Formula; Space group; Case; Method; Calculated smallest direct gap [eV]
Ti2MoS4Se2; -; two-dimensional (2D) nanosheet; HSE06; 0.340
dolomite-type BaB2SnO6; -; constrained to the SrB2SnO6 lattice; HSE06@PBE; 6.505
ScB5N6; P-62m; -; HSE06; 3.965
NbF5 (niobium pentafluoride); I4/m; -; GW (G0W0@PBEsol); 8.117